Computed values

Q: What does r2SCAN+rVV10 give for a surface Co atom (bonded to 9 Co, and to C and Co of the adsorbate; level with the adsorbate-free surface's top heavy atom; one of 2 alike) beside intact adsorbed CoCp(CO)2 on Co(0001) (clean surface) (surface coverage 1.19 nm⁻²)?
A: The shortest bond length Co-Co is 2.41 Å, the longest bond length Co-Co is 2.57 Å, the bond length Co-C (to the adsorbate) is 2.02 Å and the bond length Co-Co (to the adsorbate) is 2.49 Å.